Crystal & System & Theory & Remark & Result \\
\hline
amorphous indium-zinc oxide (1:1 In:Zn) & Zn atom (bonded to 4 O at 1.96 to 2.04 Å), defect-free, quenched sample 6 & LAK on r2SCAN geometries & such values missed their lab check; a learned potential made the glass & ⁶⁷Zn quadrupole coupling constant (C_Q) 16.1 MHz \\
amorphous indium-zinc oxide (2:1 In:Zn) & Zn atom (bonded to 5 O; to 4 O without the defect; 2.42 Å from the defect) at interstitial H (charge +1; as a hydroxyl; nearest metals Zn at 2.4 Å, In at 2.6 Å, In at 2.8 Å, In at 2.8 Å and In at 3.4 Å) & LAK on r2SCAN geometries & such values missed their lab check; a learned potential made the glass; includes a lasting rearrangement of the glass & ⁶⁷Zn quadrupole coupling constant (C_Q) 18.9 MHz \\
a-InGaZnO (In:Ga:Zn = 1:1:2) & Zn atom (bonded to 4 O; 2.83 Å from the defect) at interstitial H (charge +1; as a hydroxyl; nearest metals Ga at 2.4 Å, Zn at 2.5 Å, Ga at 2.7 Å, Zn at 2.8 Å and In at 2.9 Å) & r2SCAN & such values missed their lab check; a learned potential made the glass & ⁶⁷Zn quadrupole coupling constant (C_Q) 5.4 MHz; EFG asymmetry parameter η 0.15 \\
a-InGaZnO (In:Ga:Zn = 3:2:1) & Zn atom (bonded to 4 O at 1.89 to 2.11 Å), defect-free, quenched sample 8 & r2SCAN with semicore states & such values missed their lab check; a learned potential made the glass & ⁶⁷Zn quadrupole coupling constant (C_Q) -27.6 MHz \\
amorphous Ga-Zn oxide (Ga:Zn = 1:2) & Zn atom (bonded to 4 O and 1 H; to 4 O without the defect; 1.30 Å from the defect) at an O vacancy holding one H (charge -1; as H on metal; the missing O was bonded to 1 Ga and 2 Zn; nearest metals Zn at 1.3 Å, Zn at 2.0 Å, Ga at 2.7 Å, Ga at 3.2 Å and Ga at 3.4 Å) & HSE06 on r2SCAN geometries & such values missed their lab check; a learned potential made the glass; metals trap two of the electrons, and in HSE06 such forms are almost never as stable as charge +1 & ⁶⁷Zn quadrupole coupling constant (C_Q) -8.6 MHz \\
amorphous gallium-zinc oxide (1:5 Ga:Zn) & Zn atom (bonded to 4 O; 3.23 Å from the defect) at an O vacancy holding one H (charge -1; as H on metal; the missing O was bonded to 1 Ga and 3 Zn; nearest metals Zn at 1.6 Å, Zn at 2.2 Å, Zn at 2.2 Å, Ga at 2.3 Å and Zn at 3.3 Å) & r2SCAN & such values missed their lab check; a learned potential made the glass; it may ionize in a larger cell; metals trap two of the electrons, and in HSE06 such forms are almost never as stable as charge +1 & ⁶⁷Zn quadrupole coupling constant (C_Q) 17.4 MHz; EFG asymmetry parameter η 0.49 \\
amorphous indium-zinc oxide (1:3 In:Zn) & Zn atom (bonded to 4 O; 3.37 Å from the defect) at an O vacancy holding one H (charge -1; as H on metal; the missing O was bonded to 2 In and 2 Zn; nearest metals Zn at 2.1 Å, In at 2.2 Å, In at 2.3 Å, Zn at 2.8 Å and Zn at 3.0 Å) & HSE06 on r2SCAN geometries & such values missed their lab check; a learned potential made the glass; it may ionize in a larger cell; metals trap two of the electrons, and in HSE06 such forms are almost never as stable as charge +1 & ⁶⁷Zn quadrupole coupling constant (C_Q) 22.0 MHz \\
amorphous Ga-Zn oxide (Ga:Zn = 2:1) & Zn atom (bonded to 4 O; 2.80 Å from the defect) at interstitial H (charge +1; as a hydroxyl; nearest metals Zn at 2.3 Å, Ga at 2.4 Å, Zn at 2.8 Å, Ga at 3.0 Å and Ga at 3.1 Å) & r2SCAN & such values missed their lab check; a learned potential made the glass & ⁶⁷Zn quadrupole coupling constant (C_Q) -9.1 MHz; EFG asymmetry parameter η 0.52 \\
a-InGaZnO (In:Ga:Zn = 2:1:3) & Zn atom (bonded to 4 O at 1.87 to 2.04 Å) (the lower in coupling of 2 such), defect-free, quenched sample 7 & r2SCAN with semicore states & such values missed their lab check; a learned potential made the glass & ⁶⁷Zn quadrupole coupling constant (C_Q) -27.9 MHz \\
low-density a-InGaZnO$_{4}$ (ρ = 4.75 g/cm³) & Zn atom (bonded to 4 O; 3.65 Å from the defect) at an O vacancy (charge +2; the missing O was bonded to 3 In and 1 Ga; nearest metals In at 2.0 Å, In at 2.2 Å, Ga at 2.4 Å, In at 2.8 Å and Zn at 3.6 Å) & HSE06 on r2SCAN geometries & such values missed their lab check; a learned potential made the glass; includes a lasting rearrangement of the glass & ⁶⁷Zn quadrupole coupling constant (C_Q) 28.6 MHz \\
a-InGaZnO (In:Ga:Zn = 1:3:6) & Zn atom (with a share of the trapped electrons; neighbours O at 1.89, 2.04 and 2.14 Å; nearest metal Zn at 2.39 Å; 3.36 Å from the defect) at interstitial H (charge -1; as a hydroxyl; nearest metals Zn at 2.2 Å, Zn at 2.4 Å, Ga at 2.4 Å, Zn at 2.7 Å and Zn at 2.8 Å) & LAK on r2SCAN geometries & such values missed their lab check; a learned potential made the glass; metals trap two of the electrons, and in HSE06 such forms are almost never as stable as charge +1; includes a lasting rearrangement of the glass; the sign means little, as η is near 1 & ⁶⁷Zn quadrupole coupling constant (C_Q) -23.8 MHz; EFG asymmetry parameter η 0.93 \\
amorphous gallium-zinc oxide (1:1 Ga:Zn) & Zn atom (bonded to 5 O; 3.50 Å from the defect) at an O vacancy (charge +2; the missing O was bonded to 1 Ga and 3 Zn; nearest metals Ga at 2.1 Å, Zn at 2.7 Å, Zn at 2.8 Å, Zn at 2.9 Å and Ga at 3.2 Å) & r2SCAN & such values missed their lab check; a learned potential made the glass; includes a lasting rearrangement of the glass & ⁶⁷Zn quadrupole coupling constant (C_Q) 34.4 MHz; EFG asymmetry parameter η 0.85 \\